We ran r²SCAN on r²SCAN+rVV10 geometries on a surface Rh atom (bonded to H and 9 Rh; level with the adsorbate-free surface's top heavy atom; one of 4 alike) beside reacted Si2H6 (split into H2Si2 (on Rh) and 4 × H (on Rh)) on bare Rh(111) slab (at a coverage of 1.01/nm²) (remark: other products may be lower) and found that its ground-state QTAIM charge of Rh is 0.01 e, its final-state partial charge on Rh from Bader analysis, including the charge of the core hole is -0.12 e and its CLS_max − CLS_min for Rh 3d5/2 over like atoms (initial state) is 0.07 eV.
We ran r²SCAN+rVV10 on single Rh atom on freestanding graphene with a divacancy reconstructed into three pentagons and three heptagons (as adsorbed) and found that its q_Bader(Rh) is 0.35 e and its shortest Rh-C distance is 1.96 angstrom.
When Rh substituting for Ta in amorphous Ta4N5 (site-averaged) is calculated with r2SCAN (remark: a learned potential made the glass), the q_Bader(Rh) is -0.01 e, the Rh Bader volume is 17.1 Å^3, the m_Rh is 0.0 μ_B and the shortest interatomic distance from Rh is 2.07 angstrom.
When single Rh atom on a freestanding h-BN monolayer with a tetravacancy made by removing one nitrogen atom and its three nearest neighbours (as adsorbed) is calculated with r²SCAN+rVV10, the q_Bader(Rh) is 1.00 e, the local magnetic moment on the Rh atom from Hirshfeld partitioning is 1.30 μ_B, the net spin magnetization is 3 μ_B, the shortest Rh-N distance is 1.84 angstrom and the shortest Rh-B distance is 2.46 angstrom.
When one Rh atom on suspended single-layer 1T-PtSe2 with a closest-spaced pair of V_Se, one per face (as adsorbed) is calculated with r²SCAN+rVV10, the q_Bader(Rh) is 0.21 e, the local magnetic moment on the Rh atom from Hirshfeld partitioning is 0.88 μ_B, the net spin magnetization is 1 μ_B and the shortest Rh-Pt distance is 2.50 angstrom.